Computed values

Ge/Si0.6875Ge0.3125 on Si0.125Ge0.875(001) / HSE06 + SOC / electron barrier from the first layer into the second: -0.497 eV / hole barrier from the first layer into the second: 0.439 eV / theoretical first layer's gap: 0.707 eV / theoretical second layer's gap: 0.649 eV
Fm-3m Rh2P(111) on P63/mmc Sc2O2S(0001) / r2SCAN+rVV10 / shortest distance across: 2.32 Å / interface dipole: 0.425 eV
film of cubic YSb(100) on γ-KNO<sub>3</sub>(11-20) / r2SCAN+rVV10 with HSE06 band edges (remark: this method failed a lab check: a barrier's change between two metals on one substrate) / electron barrier: 0.496 eV / hole barrier: 4.56 eV
interface of BaTiO<sub>3</sub> with K<sub>0.5</sub>Na<sub>0.5</sub>NbO<sub>3</sub> on a (001) SrTiO<sub>3</sub> substrate / a dielectric-dependent hybrid + SOC / hole barrier from the first layer into the second: 0.334 eV / theoretical first layer's gap: 3.20 eV / theoretical second layer's gap: 3.11 eV